DFT results

Compound, Symmetry, Functional, Remark, Formation energy referenced to the Pca21 phases of GeO and SnO [meV atom⁻¹]
SnGe3O4, P1, r²SCANh, doubtful: it includes the strain energy of another functional's geometry, -8.032